DFT-PBEsol run on monoclinic VMoO₅ [Cm] finished: formation energy = -2.14 eV atom⁻¹
optPBE-vdW run on Rb2MgCl2Br2 [I4/mmm], (100) surface, 12.5 Å film finished: EA = 2.40 eV
DFT-HSE06 run on BaCoO2 [P3121], (10-10) surface, 11.5 Å film finished: surface formation energy = 0.73 J/m2
r²SCAN+SOC run on tetragonal ZrS [P4/nmm], iridium substituting for zirconium, 1/16 substitution (remark: doubtful: the cells may differ in a second way, such as a distortion that only some of them made, so their differences needn't come from the stated change) finished: density of states within about 0.4 eV of the Fermi energy = 0.484 states/eV per atom
DFT-HSE06 run on monoclinic AuAsO₃ [C2/m], neutral fluorine interstitial, 30-atom supercell, elemental reference states (remark: doubtful: it includes the strain energy of another functional's geometry) finished: energy of formation = 0.24 eV
DFT-HSE06 run on Zn2SnO4 [Cmmm], (110) surface, 14.4 Å film finished: EA = 4.38 eV [lab value: Zn2SnO4 (Fd-3m): electron affinity = 4.33 eV]
DFT-HSE06 run on Ba2As [Pnma], Si substituting for As, 1 in 8 finished: energy of substitution = 1.69 eV
DFT-HSE06 run on La6In2GaGe [F222] (remark: doubtful: it includes the strain energy of another functional's geometry) finished: formation energy = -0.62 eV atom⁻¹
DFT-r2SCAN run on tetragonal MnAl(101) surface [I4₁/amd], 13.2 Å thin film finished: density of states within about 0.2 eV of the Fermi energy = 0.470 states/eV per atom, spin polarization near the Fermi level = -23.96 %, maximum local spin moment = 3.803 μ_B
DFT-HSE06 run on KMgSbBr4Cl2 [C2] finished: bulk modulus B = 14 GPa
DFT-PBEsol run on monoclinic Sr₂Ag(001) surface [C2/m], 15.0 Å thin film finished: density of states within about 0.2 eV of the Fermi energy = 0.831 states/eV per atom
GAM run on tetragonal HfPdCu [P4/nmm], cobalt substituting for palladium, 1/8 substitution finished: energy of substitution = 1.12 eV
DD-r²SCANH run on hexagonal ordered Na₁.₅Li₀.₅CO₃ [P-6m2] finished: theoretical E_g = 7.84 eV
DFT-PBEsol run on monoclinic K₂ScBiTe₄ [P2/m], iodine substituting for tellurium (next to 2 Bi, 3 K and 1 Sc), 1/16 substitution (remark: doubtful) finished: energy of substitution = 0.15 eV
PET-OMat-S+D3(BJ) (machine-learned potential) run on monoclinic ordered BiSbSTe₁.₅Se₀.₅ [Cm] finished: bulk modulus B = 33 GPa
vdW-DF2 run on cubic TiCo₂Si(110) surface [Fm-3m], 8.0 Å thin film (remark: doubtful: it includes the strain energy of another functional's geometry) finished: surface formation energy = 1.42 J/m2